Calculated properties

Calculations on perovskite SrTiO3 with 1 Sc for Ti and 1 F for O in 4 formula units (lowest arrangement found, stress-free, space group P1, pseudocubic axes a ≤ b ≤ c) with r2SCAN+rVV10 (remark: this method missed its lab check; functionals disagree on how polar it is; the cell is polar, so this may be a frozen ferroelectric's response; omits the quantum motion that keeps real SrTiO3 non-polar) yield a soft-mode frequency (E ∥ a) of 98 cm-1, a wavenumber of the soft transverse optical phonon polarised along b of 98 cm-1, a soft-mode frequency (E ∥ c) of 128 cm-1, a Δε<sub>soft</sub>/ε<sub>ion</sub> along a of 0.11, a relative weight of the soft mode in the phonon part of the permittivity (E ∥ b) of 0.41 and a soft-mode share of the c-axis lattice permittivity of 0.46. With PBEsol, we obtain for rutile TiO2 ((001) film clamped to the lattice of MoO2, space group I-4, the ideal rutile cell's axes a ≤ b) (remark: the same calculation in r2SCAN+rVV10 missed its lab check; r2SCAN+rVV10 missed a lab check of how strain shifts anatase's soft mode; undoped rutile TiO2 comes out much too soft) a soft-mode frequency (E ∥ a) of 134 cm-1, a wavenumber of the soft transverse optical phonon polarised along b of 134 cm-1, a soft-mode frequency (E ∥ c) of 195 cm-1, a Δε<sub>soft</sub>/ε<sub>ion</sub> along a of 0.48, a relative weight of the soft mode in the phonon part of the permittivity (E ∥ b) of 0.48 and a soft-mode share of the c-axis lattice permittivity of 0.60.